Simulation summary

With r²SCAN, we obtain for Pt₃PdGe₂Si₂ in Pm (external pressure of 8 GPa) a D(E) averaged from about 0.2 eV below to about 0.2 eV above E_F of 0.229 states/eV per atom.
With r²SCAN, we obtain for tungsten mononitride in P6₃/mmc (-4.5% biaxial strain in (0001), no Poisson relaxation) a D(E) averaged from about 0.2 eV below to about 0.2 eV above E_F of 0.289 states/eV per atom, an energy relative to the unstrained structure of 139.6 meV per atom and a mean in-plane stress (negative in compression) of -54.80 GPa.
Calculations on Ti₃NbSi₂C₂ in Pmmm (external pressure of 16 GPa) with PBE yield a D(E) averaged from about 0.2 eV below to about 0.2 eV above E_F of 0.399 states/eV per atom.
Calculations on cubic niobium nitride with PBEsol+SOC (remark: doubtful) yield a D(E) averaged from about 0.2 eV below to about 0.2 eV above E_F of 0.434 states/eV per atom.
With PBEsol, we obtain for NbCrCN in P3m1 ((112̄0) biaxial strain, ε = +3%) a D(E) averaged from about 0.2 eV below to about 0.2 eV above E_F of 0.182 states/eV per atom, an energy relative to the unstrained structure of 35.99 meV per atom and a mean in-plane stress (negative in compression) of 19.85 GPa.
Calculations on NbTi₃Si₄ in Pmmm ((001) biaxial strain, ε = +1.2%) with PBEsol yield a D(E) averaged from about 0.2 eV below to about 0.2 eV above E_F of 0.613 states/eV per atom, an energy relative to the unstrained structure of 1.998 meV per atom and a mean in-plane stress (negative in compression) of 1.885 GPa.
Calculations on LiPt in P2₁3 with PBEsol yield a D(E) averaged from about 0.2 eV below to about 0.2 eV above E_F of 0.602 states/eV per atom.
Experimentally, Fe0.5Ni0.5 (alloy, Fm-3m) has an ordered moment of 2.54 μB (single crystal, for Fe, 300 K, disordered, neutron scattering). With WC, we obtain for FeNi in Pm3̄m a D(E) averaged from about 0.2 eV below to about 0.2 eV above E_F of 1.589 states/eV per atom, an average band velocity magnitude at E_F of 2.425 10⁵ m/s, a spin polarization near the Fermi level of -81.24 % and a maximum site-projected spin moment of 2.774 μB.
Calculations on Re3Ir in I4/mmm (-1% biaxial strain in the (001) plane) with r²SCAN yield a D(E) averaged from about 0.2 eV below to about 0.2 eV above E_F of 0.685 states/eV per atom, an average band velocity magnitude at E_F of 6.033 10⁵ m/s, an energy relative to the unstrained structure of 6.343 meV per atom and a mean in-plane stress (negative in compression) of -7.220 GPa.
Calculations on VReS₃Te in P3m1 (lattice fixed to that of WReS₃Te) with vdW-DF2 yield a D(E) averaged from about 0.2 eV below to about 0.2 eV above E_F of 0.652 states/eV per atom, a spin polarization near the Fermi level of -29.11 % and a maximum site-projected spin moment of 0.735 μB.
Calculations on TiIrNi2Si4 in Pm with LDA yield a D(E) averaged from about 0.2 eV below to about 0.2 eV above E_F of 0.305 states/eV per atom.
Calculations on MnFe₂Co in Cmmm ((100) biaxial strain, ε = +3%) with rVV10 yield a D(E) averaged from about 0.2 eV below to about 0.2 eV above E_F of 1.272 states/eV per atom, an average band velocity magnitude at E_F of 2.588 10⁵ m/s, a spin polarization near the Fermi level of 7.04 % and a maximum site-projected spin moment of 2.239 μB.